{"formula": "tetragonal BaSrTi2O6(110) [perovskite (100)] covered by tetragonal BiOBr(001)", "xc": "r²SCAN+rVV10 with HSE06 band edges", "remark": "this method missed its lab check", "conduction band step from the substrate to the film [eV]": -1.92}
{"formula": "tetragonal ZnGeP2(101) covered by tetragonal CuAlS2(101), fit 2", "xc": "HSE06", "remark": "this method missed its lab check", "conduction band step from the substrate to the film [eV]": 0.56}
{"formula": "cubic ZnS(100) covered by tetragonal CaO2(001)", "xc": "r²SCAN+rVV10 with HSE06 band edges", "remark": "this method missed its lab check", "conduction band step from the substrate to the film [eV]": 0.24}
{"formula": "cubic BN(110) covered by tetragonal Bi2O2Se(112)", "xc": "r²SCAN+rVV10 with HSE06 band edges", "conduction band step from the substrate to the film [eV]": -2.19}
{"formula": "monoclinic Ag2ZnSiO4(010) covered by tetragonal Bi2O2Se(112)", "xc": "r²SCAN+rVV10 with HSE06 band edges", "conduction band step from the substrate to the film [eV]": -0.51}
{"formula": "orthorhombic BaTiO3(010) covered by tetragonal Bi2O2Se(103)", "xc": "r²SCAN+rVV10 with HSE06 band edges", "remark": "this method missed its lab check", "conduction band step from the substrate to the film [eV]": -0.95}
{"formula": "monoclinic Bi2In4S9(101) covered by rhombohedral TlErS2(0001)", "xc": "r²SCAN+rVV10 with HSE06 band edges", "remark": "4f levels left out; this method missed its lab check", "conduction band step from the substrate to the film [eV]": 0.88}
{"formula": "orthorhombic MoO3(100) covered by cubic PbSe(110)", "xc": "r²SCAN+rVV10 with HSE06 band edges", "remark": "this method missed its lab check", "conduction band step from the substrate to the film [eV]": 0.05}
{"formula": "tetragonal ZnSnP2(110) covered by cubic SiGe(110)", "xc": "r²SCAN+rVV10 with dielectric-dependent hybrid r²SCAN band edges", "remark": "not checked against measurements", "conduction band step from the substrate to the film [eV]": -0.23}
{"formula": "trigonal Te(10-10) covered by cubic Bi2Sn2O7(110)", "xc": "r²SCAN+rVV10 with HSE06 band edges", "remark": "this method missed its lab check", "conduction band step from the substrate to the film [eV]": 0.78}
{"formula": "cubic AlSb(110) covered by cubic Bi4Si3O12(110)", "xc": "r²SCAN+rVV10 with HSE06 band edges", "remark": "this method missed its lab check", "conduction band step from the substrate to the film [eV]": 0.82}
{"formula": "tetragonal AlInP2(001) [zincblende (100)] covered by tetragonal MgSiAs2(001), fit 3", "xc": "r²SCAN+rVV10", "remark": "not checked against measurements", "conduction band step from the substrate to the film [eV]": -0.04}
{"formula": "cubic GaP(110) covered by cubic PbSe(110)", "xc": "r²SCAN+rVV10 with HSE06 band edges", "remark": "this method missed its lab check", "conduction band step from the substrate to the film [eV]": -1.76}
{"formula": "rhombohedral MoS2(0001) covered by orthorhombic PbBr2(001)", "xc": "r²SCAN+rVV10 with HSE06 band edges", "remark": "this method missed its lab check", "conduction band step from the substrate to the film [eV]": 0.78}
{"formula": "cubic PbSe(110) covered by orthorhombic P2O5(100)", "xc": "r²SCAN+rVV10 with HSE06 band edges", "remark": "this method missed its lab check", "conduction band step from the substrate to the film [eV]": 1.18}
{"formula": "cubic PbSe(110) covered by rhombohedral CuInO2(01-12)", "xc": "r²SCAN+rVV10 with HSE06 band edges", "remark": "this method missed its lab check", "conduction band step from the substrate to the film [eV]": 0.76}